{"formula": "hydroxylated m-HfO2(-111) slab with 2.3 singly coordinated and 2.3 bridge-bonded OH groups per nm² of surface", "case": "surface Hf atom (bonded to 6 O, and to 2 F of the adsorbate; 2.0 Å below the adsorbate-free surface's top heavy atom) beside the adsorbed product of the step O-MoF5* + H2O → O-MoF4(OH)* + HF (earlier: MoF6 binds at O-H and loses F as HF), θ = 0.76 nm⁻²", "xc": "r2SCAN ΔSCF on r2SCAN+rVV10 geometries", "remark": "its lab check passed, but had no case like this; its calibration, in a metal, may not carry over; the product may have lower forms; less sure for a transition metal in a compound", "Hf 4f7/2 binding energy (referenced to the vacuum level of the adsorbate-free surface, calibrated to one measured line) [eV]": 21.70}